A nanosheet of trigonal WSSe (P3m1) (layer count 2) was studied in HSE03, where its IP equals 4.88 eV.